Calculated properties

- MgGeTeO6 in P312, temperature: 300: Boltzmann equation in PET-MAD, on a structure that the potential relaxed and DFT didn't mean lattice thermal conductivity at 300 K by the Boltzmann equation in a learned potential 12.29 W/(m K), lattice thermal conductivity in its best direction at 300 K by the Boltzmann equation in a learned potential 15.02 W/(m K), lattice thermal conductivity in its worst direction at 300 K by the Boltzmann equation in a learned potential 6.82 W/(m K), ratio of the best direction's lattice thermal conductivity to the worst's at 300 K by the Boltzmann equation in a learned potential 2.20, mean lattice thermal conductivity with one isotope of each element at 300 K by the Boltzmann equation in a learned potential 12.62 W/(m K), mean width of the phonons, as a share of their frequency, at 300 K by the Boltzmann equation in a learned potential 1.23 %
- NdYO2(O2) in No. 8: r2SCAN shear modulus 59 GPa, Young's modulus 156 GPa